compound & space group & system & functional & median mean free path of heat carriers [nm] & median group velocity v_g of the heat carriers [km/s] & median relaxation time τ of the heat carriers [ps] \\
\hline
HfSc2MnS6 & R3, #146 & 600 K & r2SCAN meta-GGA & 17 & 2.6 & 5.7 \\